one F atom replacing one O atom in a-InGaZnO4 cooled at a rate of 3 K ps⁻¹ (at an O site originally bonded to Ga at 1.89 Å, Ga at 1.89 Å, Ga at 1.92 Å) was studied in DD-PBE0 (remark: a learned potential made the glass; not checked against measurements; one site in one model; includes a lasting rearrangement of the glass), where its (+1/-1) defect level below the bottom of the conduction band equals -0.26 eV.